First-principles data

crystal; system; functional; remark; Zn 2p3/2 chemical shift referenced to the substrate's own Zn 2p3/2 line [eV]
hydroxylated (0001) surface of wurtzite ZnO with 5.6 bridging OH groups per nm²; "surface Zn atom (bonded to 4 O; 1.3 Å below the adsorbate-free surface's top heavy atom; one of 3 alike) beside intact adsorbed Mo(CO)6, surface coverage 0.92 nm⁻²"; HSE06 ΔSCF on r²SCAN+rVV10 geometries; "its lab check passed, but had no case like this; the slab has an unscreened polarization field; the slab's own field lowers the top's lines by roughly 0.2 eV against the substrate's; a bond of the surface opens"; 0.43